Task: estimate the PBEsol on r²SCAN geometries result for an interstitial Mo atom in amorphous hydrogenated silicon carbonitride, a-SiCN:H, containing 21 at.% H (charge q = +2, E_F − E_VBM = E_g/2, mean of the per-cell minimum-energy sites) (remark: not checked against measurements; the glass is a bond-switching model; the guest binds to a flaw of the glass in some cells; the glass settled further in some cells).
Answer: E_sol (ref. bulk Mo) 3.49 eV and insertion energy relative to an isolated Mo atom -3.63 eV

Task: estimate the r²SCAN result for a K_Mo center in trimolybdenum silicide (Pm-3n) (rich limits from the elemental reference phases or the onset of spontaneous vacancy formation, neglecting secondary compound phases) (remark: not checked against measurements).
Answer: K impurity formation energy in the Mo-rich limit, referenced to bulk K 6.65 eV and K impurity formation energy in the Si-rich limit, referenced to bulk K 6.21 eV